Calculated properties

With DFT-PBEsol, we obtain for MgCd4S3Se2 in C2/m, #12 an E_form of -0.67 eV atom⁻¹.
With DFT-PBEsol, we obtain for Ca2Au4Zn3Ga in P-4m2, #115 an E_form of -0.49 eV atom⁻¹.
Calculations on C18H12F4 in P-1, #2 with rVV10 (remark: doubtful: the cell isn't fully relaxed) yield a theoretical direct band gap of 1.407 eV.
With evGW0@r2SCAN, we obtain for TlTaF8 in Amm2, #38 a strong-absorption edge at α = 10 × 10⁴ cm⁻¹ of 6.605 eV, a reflectance (589 nm) of 5.004 %, a refractive index at 589 nm of 1.576, an imaginary part of the refractive index at 589 nm of 0.000, a refractive index at 193 nm of 1.804 and an imaginary part of the refractive index at 193 nm of 0.133.
With DFT-r2SCAN, we obtain for Pt5Sn2 in P4/mmm, #123 (+1% uniaxial strain along [110]) a mean transverse normal strain of -0.330 %.
Calculations on hexagonal SrNiO3 in P63/mmc with vdW-DF yield a m_h* (harmonic average over directions) of 3.649 m0.
With DFT-PBEsol, we obtain for Ca2SnO4 in Pbam (+3% biaxial strain in the (010) plane) a m_e* of 0.35 m0.
With DFT-r2SCAN, we obtain for RuAgF6 in R-3, #148 (+2.4% uniaxial strain along [0001]) (remark: doubtful) a m_h* (harmonic average over directions) of 1.455 m0.
Calculations on CrGa in Pm-3m, #221 with DFT-r2SCAN yield a net spin moment of 0.00 μB/atom.
With DFT-PBEsol, we obtain for Ga3AlPBi3 in Pmm2 an atomic volume of 28.5 Å^3/atom.
With DFT-r2SCAN, we obtain for Co5PdNi2 in R3m, #160 (at 15 GPa) a net spin moment of 1.34 μB/atom.
With DFT-r2SCAN, we obtain for Cu2HgSnS4 in I-42m, #121 (-3% uniaxial strain along [100]) an energy relative to the unstrained structure of 2.522 meV/atom and a stress along the uniaxial loading direction (positive for tension) of -1.175 GPa.